With LAK on r2SCAN geometries, we obtain for an O atom (bonded to 2 In and 1 Ga; to 3 In and 1 Ga without the defect; 2.24 Å from the defect) at an O vacancy (charge +2; the missing O was bonded to 3 In and 1 Ga; nearest metals In at 2.1 Å, Ga at 2.3 Å, In at 2.5 Å, In at 3.0 Å and Ga at 3.3 Å) in glassy InGaZnO4 (remark: such values missed their lab check; a learned potential made the glass; includes a lasting rearrangement of the glass) a C_Q(¹⁷O) of 5.81 MHz.